According to HSE06, a C-on-S substitution complexed with a Cl-on-S substitution in 2H-molybdenum disulfide (P6_3/mmc) has a (0/+1) level relative to the valence band maximum of 0.08 eV, a (0/+1) level's depth below the conduction band minimum of 1.36 eV, a (−1/0) level relative to the valence band maximum of 0.72 eV and a (−1/0) level's depth below the conduction band minimum of 0.71 eV.

At the r2SCAN level, a Sc6Ir7Al16(110) slab (Fm-3m) (a half-occupied layer of Al termination above Sc2Ir3Al8) shows an E_vac − EF of 4.39 eV.